Calculated properties

the gas-phase dissociation Sb(tBu)Cl2 → Sb(tBu)Cl + Cl was studied in CCSD(T)//ωB97X-D3(BJ) (remark: not checked against measurements), where its bond dissociation energy at 0 K equals 3.48 eV.